DFT results

Gd2Ni7 (#166) by r2SCAN => density 9.59 g/cm³, energy relative to competing phases -2 meV atom⁻¹, cohesion energy 4.82 eV atom⁻¹, electronic DOS g(E_F) 0.78 per eV per atom
Y2Si3O3N4 melilite by r2SCAN => density 4.30 g/cm³, energy relative to competing phases 26 meV atom⁻¹, cohesion energy 6.50 eV atom⁻¹
ZrCu4Ag (F-43m) by r2SCAN => density 9.04 g/cm³, energy relative to competing phases -24 meV atom⁻¹, cohesion energy 4.18 eV atom⁻¹, electronic DOS g(E_F) 0.61 per eV per atom
AgScSeS (#156) by r2SCAN => density 4.89 g/cm³, energy relative to competing phases 32 meV atom⁻¹, cohesion energy 4.44 eV atom⁻¹